DFT results

## Ga2Al4P5As [#156]
DD-RSH-CAM results
calculated band gap: 2.2 eV

## La3AuGa2 [#123]
PBEsol results
N(E) within ~0.2 eV of EF: 0.832 states/eV per atom
G_Hill: 21.37 GPa
Hill-averaged Young's modulus: 57.50 GPa
elastic tensor component C11: 82.96 GPa
elastic tensor component C12: 53.76 GPa
elastic tensor component C13: 53.76 GPa

## Al3Ga [#221]
r²SCAN results
elastic tensor component C44: 25.16 GPa
Poisson's ratio (Hill): 0.391
polycrystalline P-wave velocity: 5.280 km/s
vt (polycrystal): 2.234 km/s
θD from the mean sound velocity: 297.8 K

## CrCu3 [#221]
PBEsol results
N(E) within ~0.4 eV of EF: 0.510 states/eV per atom
G_Hill: 43.90 GPa
Hill-averaged Young's modulus: 119.9 GPa
maximum phonon frequency at Γ (simulation cell): 268.5 cm-1
maximum site-projected spin moment: 3.276 μB
Poisson's ratio (Hill): 0.366

## Ba2BeN2 [I4/mmm], +1.5% uniaxial strain along [100]
revTPSS results
mean atomic volume: 21 A^3/atom

## TiSn3C4 [#156]
RPA@r²SCAN results
E_f: 0.5 eV per atom

## YCuOTe [#129]
LDA results
remark: without LO-TO splitting
highest optical phonon frequency at Γ: 503 cm-1

## Pb5C2Ge3 [#160], under 4 GPa pressure
HSE06 results
N(E) within ~0.2 eV of EF: 0.149 states/eV per atom

## MgAg2SiSe4 [#31]
PBEsol results
minimum optical phonon frequency ω_min at the Γ point (imaginary modes negative): 25.00 cm-1

## Pb2Sb2O4BrCl [#38]
BEEF-vdW results
mean atomic volume: 21 A^3/atom

## LiVTe2 [#194], in the LiNbTe2 lattice
HSE06 results
calculated lowest direct bandgap: 0.421 eV

## SrPb5Te6 [#12]
r²SCAN results
remark: without LO-TO splitting
highest optical phonon frequency at Γ: 123 cm-1

## MgNiO2 [#47]
PBEsol+U results
maximum site-projected spin moment: 1.713 μB

## Cs2HfCl4Br2 [#12]
PBEsol results
remark: doubtful
electron effective mass m*: 1.87 m₀

## Hg2Zn2STe2Se [#6]
r²SCAN results
D_calc: 6.660 g/cm^3
mean NN distance: 2.520 Å
a-axis length: 7.466 Å
b: 4.284 Å
unit-cell parameter c: 7.471 Å
β (conventional cell): 110.4 degrees

## Sc6Al2CN [#225]
r²SCAN+rVV10 results
E_f: -1.0 eV per atom

## Sc3NiAl5 [#189]
r²SCAN results
electron-phonon resistivity at 300 K: 19 μΩ·cm

## HfZrRu2Sb2 [#115]
SCAN+rVV10 results
E_f: -0.7 eV per atom

## TaNbC [P31m]
r²SCAN+SOC results
N(E) within ~0.2 eV of EF: 0.347 states/eV per atom

## Ti2Ta2N3 [#139]
PBEsol results
remark: without LO-TO splitting
highest optical phonon frequency at Γ: 637 cm-1

## InGa2AlO6 [#148], under 5 GPa pressure
HSE06+BSE results
n_BSE(589 nm): 1.986

## HfSnO4 [#119], (110) in-plane biaxial strain of +0.8%
PET-OMAD-S (machine-learned potential) results
Tr(κL)/3 at 300 K: 16.78 W m⁻¹ K⁻¹
in-plane (⊥ c) lattice thermal conductivity at 300 K: 20.46 W m⁻¹ K⁻¹
lattice thermal conductivity parallel to c (300 K): 9.438 W m⁻¹ K⁻¹
κl,avg (300 K, no isotope scattering): 16.97 W m⁻¹ K⁻¹

## MoRhP [P-62m]
HSE06 results
N(E) within ~0.2 eV of EF: 0.209 states/eV per atom

## AuIn2 [#225], [111] axis strained uniaxially by +1.6%
PET-OMAD-S (machine-learned potential) results
strain energy: 0.828 meV atom⁻¹
applied uniaxial stress (σ > 0 for tension): 0.736 GPa